Crystal, Space group, System, Theory, Remark, Result, experiment
Mn4FeGe3, P6322, -, r2SCAN, -, ρ 7.39 g cm⁻³; formation energy with respect to competing phases -3 meV per atom; atomisation energy per atom 3.83 eV per atom; electronic density of states at the Fermi level N(E_F) 0.35 per eV per atom, -
rocksalt cadmium(II) sulfide, -, -, r²SCAN+rVV10, -, computed minimum direct band gap 2.46 eV, "CdS (greenockite, P63mc): band gap 2.4 eV"
Y5Te3, Pnma, -, r2SCAN, -, ρ 6.18 g cm⁻³; formation energy with respect to competing phases 73 meV per atom; atomisation energy per atom 4.53 eV per atom; electronic density of states at the Fermi level N(E_F) 0.68 per eV per atom, -
TlAg4Se3, P4/mmm, (111) surface, r2SCAN, -, E_vac − E_F 5.31 eV, -
Sr8Cr7TeO32, P1, -, r2SCAN, -, ρ 4.06 g cm⁻³; formation energy with respect to competing phases 17 meV per atom; atomisation energy per atom 5.21 eV per atom, -
Sc6FeAs2, P-62m, -, r2SCAN, -, ρ 4.39 g cm⁻³; formation energy with respect to competing phases 24 meV per atom; atomisation energy per atom 4.58 eV per atom; electronic density of states at the Fermi level N(E_F) 0.77 per eV per atom, -
SrCa3O4, Pm-3m, -, QSGW with the vertex, -, "vertex-corrected QSGW band gap 7.21 eV; minimum vertical gap E_g,dir at the vertex-corrected QSGW level 7.21 eV", -
Sc5Bi4As, I4/mmm, -, r²SCAN+rVV10, -, ρ 7.39 g cm⁻³; atomisation energy per atom 4.40 eV per atom; electronic density of states at the Fermi level N(E_F) 0.16 per eV per atom, -
Sc2TaCo5B2, P4/mbm, -, revTPSS, -, ρ 8.55 g cm⁻³; electronic density of states at the Fermi level N(E_F) 0.39 per eV per atom, -
VSi15(CN2)8N16, P1, -, r2SCAN, -, shear elastic modulus 37 GPa; Young's modulus 96 GPa, -
Sc3Ga2Ge3, I4cm, (3 1 0) facet, r2SCAN, "on (310), nearest to Ge and Sc", final-state energy for CH4 dissociation onto adjacent sites (r2SCAN) 0.72 eV, -
RhCu6, R-3m, -, r2SCAN, -, magnetic moment per atom 0.00 μB per atom, -